Computed values

Hf5ZrS2Se10 (P1) was studied in vdW-DF-cx (remark: doubtful: it includes the strain energy of another functional's geometry), where its mixing enthalpy with respect to P31m Zr3SSe5 and P31m Hf3SSe5 equals -0.155 meV atom⁻¹.